DFT results

| compound | space group | theory | result |
|---|---|---|---|
| As1 Mg2 Rh2 | P4/mbm, tetragonal | DFT-r2SCAN | plasma frequency ωp 4.45 eV; vF,rms 5.35 ×10⁵ m/s; λ × ρ0 13.9 ×10⁻¹⁶ Ω m²; lowest plasma frequency ωp 4.00 eV; max. plasma freq. 5.25 eV; resistivity–mean free path product along the best axis 11.3 ×10⁻¹⁶ Ω m² |
| Cl8 Cu2 Mn1 Pb1 | P-1, triclinic | r2SCAN+U+rVV10 | theoretical band gap 0.0 eV |
| Ba1 F8 Rb1 Zn2 | I-4, tetragonal | DFT-r2SCAN | closest Zn–F contact distance 1.85 angstrom; closest Ba–F contact distance 2.66 angstrom; closest Rb–F contact distance 2.80 angstrom |
| Ce1 La1 Si3 | Cmcm, orthorhombic | DFT-r2SCAN | dNN(Si–Si) 2.36 angstrom; closest Ce–Si contact distance 3.04 angstrom; closest La–Si contact distance 3.21 angstrom |
| Y2ScPd2 | P4/mbm | DFT-r2SCAN | V/N 23 Å3/atom |
| Ni2 Y2 Zn1 | Immm, orthorhombic | DFT-r2SCAN | electric field gradient Vzz at Zn 7.31 ×10²¹ V/m²; asymmetry parameter of the electric field gradient at Zn 0.58; absolute value of the nuclear quadrupole coupling constant of zinc 21.6 MHz; frequency of the uppermost Zn NQR line 6.11 MHz |
| CoNi5As | P4/mmm | DFT-r2SCAN | N(EF) 0.58 per eV per atom |
| Cl6 In1 Pu1 Rb2 | P21/c, monoclinic | r2SCAN+rVV10 | DOS effective mass md* of the conduction band 11 mₑ; effective density of states for electrons at T = 300 K 9.6e+20 cm⁻³; separation between the lowest conduction band and the next one of the same spin 0.00 eV; exchange splitting between the conduction band minima of the two spin channels 1.63 eV; effective hole mass for density of states calculations 24 mₑ; effective DOS Nv (T = 300 K) 2.9e+21 cm⁻³ |
| C3H4Cl2N4O4 | Cc, monoclinic | r2SCAN+rVV10 | formation energy from the elements -0.1 eV/atom |
| C8H12Cu2O8P2 | P21/c | DFT-HSE06 | theoretical minimum direct band gap 3.03 eV |
| B1 Rh3 Sn1 | R-3m, rhombohedral | DFT-r2SCAN | imaginary part of the dielectric constant due to interband transitions at 3 eV 14; imaginary part of the dielectric constant due to interband transitions at 5 eV 8.3 |
| Na3In2(PO4)3 | C2/c | DFT-r2SCAN | compression modulus 89 GPa |